1. Nb atom occupying an Ta site in amorphous Ni50Ta50, mean over sites: r2SCAN meta-GGA (remark: a learned potential made the glass) QTAIM charge of Nb 0.57 e, volume assigned to niobium by Bader partitioning of the charge density 14.9 Å3, Nb magmom 0 μ_B, nearest-neighbour distance from Nb 2.48 Å
2. m-HfO2(010) sandwiched by W(110) electrodes, O atom (bonded to 3 Hf at 2.07 to 2.16 Å; 4.0 Å from the defect's centre; 4.4 Å into the monoclinic HfO2(010) from the electrode's outer plane) at C on O's site (1.4 Å outside the electrode's outer plane) in a stack: r2SCAN ΔSCF (remark: atoms' shifts narrowly missed their lab check; one small model of the interface; atoms move off their sites; the oxide's binding energies are probably too high) O 1s BE (vs. E_F, calibrated to one measured line) 530.84 eV
3. α-cristobalite SiO2(101) with 4.9 single silanols per nm², then modified (added HCl: 3.7 per nm²), recoil ejection of H from the surface, kick along the outward normal to the H atom and not to its ligands, which has 1 H-Cl bond to the surface or its ligands and lies 0.40 Å below the highest atom, 1.63 nm² cell at 0 K: r2SCAN molecular dynamics (remark: not checked against measurements) estimated residual outward kinetic energy of H after escape, for a recoil energy of 6.118 eV 0.07 eV, estimated residual outward kinetic energy of H after escape, for a recoil energy of 6.468 eV 0.69 eV
4. Cl loss from adsorbed AlCl3 to give AlCl2* and Cl* on the Al/Sc termination of Al3Sc(111) after preadsorption of 4.3 N(CH3)2/nm², 1.16 nm² cell: harmonic transition-state theory on RPBE//rev-vdW-DF2 (remark: the saddle has no imaginary mode on a rigid slab; the surface itself rearranges; may be too fast, as any rise to the separated fragments isn't counted) log10 of the reactive uptake coefficient at 300 °C, excluding site blocking by the layer -13.8